DFT results

## h-BN [P63/mmc], interstitial Na, with the pure elements as reservoirs
rev-vdW-DF2 with HSE06 band edges results
remark: a lower state may be missing; not checked against measurements
formation energy with Fermi level in mid gap: 0.97 eV
most stable charge with Fermi level in mid gap: 1 e

## PF3 adlayer on Al-terminated RuAl(100), surface cell area 1.07 nm²
RPBE//rev-vdW-DF2 results
remark: not checked against measurements
mean adsorption energy per adsorbate (negative if bound) (0.9 per nm²): -1.28 eV
mean adsorption energy per adsorbate (negative if bound) (1.9 per nm²): -1.14 eV
mean adsorption energy per adsorbate (negative if bound) (2.8 per nm²): -0.99 eV

## unsaturated bond on a C atom bonded to three Si atoms, close to the interface of SiO2 on 4H-SiC(1-100), 0.2 Å into the 4H-SiC from interface 1, total charge 0, reaction: C• + H2 → C-H + H
LC-ωPBE results
remark: one path at one site in one model; the same calculation in HSE06 missed its lab check
forward barrier: 0.59 eV
reverse barrier: 0.66 eV
reaction energy (final less initial state): -0.07 eV

## a 4-layer stack of MoSi2N4 in AbBcBbA BcCaCcB CaAbAaC AbBcBbA stacking, sites lettered from the bottom, anions in capitals
rev-vdW-DF2 results
remark: not checked against measurements
spacing between the facing atomic planes of layers 1 and 2 (from the bottom): 2.992 Å
spacing between the facing atomic planes of layers 2 and 3 (from the bottom): 2.990 Å
spacing between the facing atomic planes of layers 3 and 4 (from the bottom): 2.992 Å

## gas-phase dissociative ionization e⁻ + SnCp(OH) → SnCp + OH⁺ + 2 e⁻
PBE0-D3(BJ)//ωB97X-D3(BJ) results
remark: not checked against measurements
thermochemical threshold energy at 0 K: 16.85 eV

## H-terminated Si(111) except at the reaction site, reaction SiH3CH3(g) → SiH2CH3* + H* (dissociative adsorption) at two neighbouring top atoms (bare Si and bare Si), 1.15 nm² surface cell
r2SCAN+rVV10 results
remark: this method missed its lab check on barriers
activation barrier (from the adsorbed state): 0.14 eV
transition-state energy (relative to the separated reactants): -0.12 eV
reverse barrier: 2.39 eV
overall barrier (largest rise from any state to a later one): 0.14 eV

## Ir_Ta substitutional defect in amorphous Ta2N, mean of the per-site values
PBEsol on r2SCAN geometries results
remark: not checked against measurements; a learned potential made the glass; other atoms move most in some hops; some hops don't start from their lowest state; some hops differ from the host atom's; only 2 sites gave a value; sites were chosen for an easy hop of the host's atom
activation energy of the vacancy hop relative to Ta's own (barrier difference less binding): -0.81 eV

## tetragonal ZrO2 (P42/nmc), in-plane lattice fixed to the polar phase's (001) plane at -1% biaxial strain, most stable orientation of this phase
r2SCAN+rVV10 results
remark: this method missed its lab check
energy relative to the polar Pca21 film: 26.1 meV per formula unit

## stack of two identically oriented HfS2 monolayers arranged as AbC AbC, stacking sequence read from the bottom up, capital letters denote anions
optB86b-vdW results
remark: not checked against measurements
interlayer shear mode of rigid layers: 16.8 cm-1
interlayer breathing mode of rigid layers: 32.2 cm-1

## clean surface of InGaZnO4 in the amorphous phase, surface Zn atom (bonded to 3 O, and to S of the adsorbate; 1.5 Å below the adsorbate-free surface's top heavy atom; one of 2 alike) beside reacted H2S (split into SH (on Zn) and H (on O)), surface coverage 0.86 nm⁻²
r2SCAN ΔSCF on r2SCAN+rVV10 geometries results
remark: its lab check passed, but had no case like this; one small patch, and a learned potential made the glass; its calibration, in a metal, may not carry over; other products may be lower
core-level Zn 2p3/2 binding energy (from the vacuum level of the adsorbate-free surface, calibrated to one measured line): 1027.43 eV

## H interstitial in amorphous Ga2O3, charge -1, H coordinated to Ga at 1.52 Å, nearest-neighbour O of H at 2.39 Å
r²SCAN results
remark: a learned potential made the glass; this method's wavenumbers just missed their lab check
highest harmonic wavenumber of H: 2091 cm-1
Bader charge of H: -0.34 e

## an O vacancy with added N near the interface of amorphous HfO2 on amorphous In3GaZn2O8, 0.5 Å into the amorphous In3GaZn2O8 from interface 2
HSE06 results
remark: one site in one model; this method missed its lab check
isotropic N-14 hyperfine coupling of the atom with the most spin (charge state +2): 25.8 MHz

## the reaction SiHSiH* → 2 SiH* on Mo(321)
harmonic transition-state theory on r2SCAN+rVV10//rev-vdW-DF2 results
remark: the same calculation in rev-vdW-DF2 missed its lab check on barriers
log10 of the forward rate constant in s⁻¹ (200 °C): 7.2
log10 of the forward rate constant in s⁻¹ (300 °C): 8.2
log10 of the forward rate constant in s⁻¹ (400 °C): 9.0
log10 of the backward rate constant in s⁻¹ (300 °C, per site at unit coverages): 5.9

## cubic Ir [Fm-3m, no. 225], sheared along [11-2] on (111) with all other stress components relaxed to a constant 2 GPa hydrostatic tension, stress and strain in excess of their hydrostatic values
r²SCAN results
remark: past the first instability in r2SCAN
volume change (at 12.2% shear strain): 0.8 %
volume change (at 14% shear strain): 1.0 %
volume change (at 15% shear strain): 1.2 %
volume change (at 17.5% shear strain): 1.5 %

## rutile GeO2 [P42/mnm], vacancy of Ge, charge 0, spin 1, about Cs symmetry, nucleus: O with 3 Ge at 1.85 to 1.94 Å, 3.7 Å from the atom with the most spin, mean of 2 alike
PBEsol on HSE06 geometries results
remark: a lower, rearranged state exists; the state is in doubt; the ground state is unsure
isotropic ¹⁷O hyperfine coupling a: -2.41 MHz
axial ¹⁷O hyperfine coupling b (A∥ = a + 2b): -1.66 MHz
quadrupole coupling eQVzz/h of ¹⁷O: 7.52 MHz
net spin on the atom (in its Voronoi cell): 0.018 electrons

## monoclinic HfZrO4 [Pc, no. 7], Mg_{Hf}-N_{O} pair, polar orthorhombic phase, alternating Hf/Zr (001) layers, charge state +3, O site coordinated by 2 Hf (2.04–2.13 Å) and 1 Zr (2.17 Å)
r²SCAN results
Bader charge of O (one atom 4.3 Å from the defect's centre): -1.33 e
Bader charge of O (one atom 4.9 Å from the defect's centre): -1.32 e
Bader charge of O (one atom 5.8 Å from the defect's centre): -1.31 e